Q: What does DFT-PBEsol give for the band of the skeletal bend at CH bonded to two C (the 3rd highest in wavenumber of 3 such; one mode per cell) at the reacting site after the step N-H* + SiPh(OMe)3 → N-SiPh(OMe)2* + MeOH on β-Si<sub>3</sub>N<sub>4</sub>(0001) with 6.0 NH<sub>2</sub>/nm² and 6.0 NH/nm² (1.5 nm² cell) (remark: such values missed their lab check in r2SCAN+rVV10; the product may have lower forms; less sure, as it couples to atoms that were held)?
A: The harm. freq. is 384 cm⁻¹.